Task: estimate the WC result for the (110) surface of LiMg2Pt (space group Fm-3m) (11.3 Å film) (remark: doubtful: it includes the strain energy of another functional's geometry).
Answer: surface energy 1.1 J/m2

Task: estimate the MACE-MPA-0 (machine-learned potential) result for the (11-20) surface of Ga2NAs (space group P3m1) (3.6 Å film).
Answer: surface energy 0.2 J/m2